[r²SCAN+rVV10] initially bare Si(111), with adatoms and rest atoms (2×2), after adsorbing 2.6 H per nm², 1.53 nm² cell (remark: a rebuilt layer, which a real surface needn't reach; from a provisional projection): average H–Si ICOHP of added H bonded to 1 Si = -5.99 eV, ICOBI bond index of the H–Si bonds, averaged over added H with Si coordination number 1 = 0.92